DFT results

HSE06 on r²SCAN geometries gives a Ga atom (bonded to 5 O; 3.50 Å from the defect) at an O vacancy holding one H (charge +1; as H on metal; the missing O was bonded to 1 Ga and 3 Zn; nearest metals Ga at 1.8 Å, Zn at 1.9 Å, Zn at 2.9 Å, Zn at 3.1 Å and Ga at 3.3 Å) in amorphous InGaZnO$_4$ generated with a cooling rate of 3 K/ps (remark: such values missed their lab check; a learned potential made the glass; includes a lasting rearrangement of the glass) a quadrupole coupling C_Q of ⁷¹Ga of -7.8 MHz.